Simulation summary

rVV10 predicts that C6H12AgN2O8 in No. 2 has a density of states within about 0.4 eV of the Fermi level of 0.097 states/eV per atom.
DFT-r2SCAN gives TiCuAg2Se4 in No. 82 a density of 5.475 g/cm³, a mean distance to the nearest neighbour of 2.459 Å, a lattice constant a of 5.864 Å, a lattice constant c of 11.35 Å and a mean distance from the Ti site to its 4 nearest neighbours of 2.402 Å.